DFT results

We ran r²SCAN on FeGa2Sn in C2221 (remark: the magnetic order is undecided) and found that its magnetic moment is 0.46 Bohr magnetons per atom. We ran r²SCAN on CaMgCu2As2 in P21/m and found that its magnetic moment is 0.00 Bohr magnetons per atom. When FeO(OH)·H2O in Cmc21 is calculated with r2SCAN+U+rVV10, the magnetic moment is 0.00 Bohr magnetons per atom. We ran r2SCAN+rVV10 on TbSn3Bi5 in Pm (remark: 4f moments left out) and found that its magnetic moment is 0.00 Bohr magnetons per atom. We ran r2SCAN+rVV10 on YSn2TaN4 in P1 and found that its magnetic moment is 0.00 Bohr magnetons per atom. When Li5Fe4SiO4(PO4)3 in P1 is calculated with r2SCAN+U, the magnetic moment is 0.00 Bohr magnetons per atom. When Co2GeS4 in I-42m is calculated with r²SCAN, the magnetic moment is 0.00 Bohr magnetons per atom. We ran r²SCAN on MoCuSi2 in C2/c and found that its magnetic moment is 0.00 Bohr magnetons per atom. When TaCo3CuAs4 in P21/m is calculated with r2SCAN+rVV10 (remark: the magnetic order is undecided), the magnetic moment is 0.00 Bohr magnetons per atom. We ran r²SCAN on YRhTiO5 in Cmc21 and found that its magnetic moment is 0.00 Bohr magnetons per atom. We ran r2SCAN+rVV10 on Ni2O(SO4)2·9H2O in P1 (remark: the magnetic order is undecided) and found that its magnetic moment is 0.07 Bohr magnetons per atom. We ran r2SCAN+rVV10 on metaboric acid (HBO2) in Cc and found that its magnetic moment is 0.00 Bohr magnetons per atom.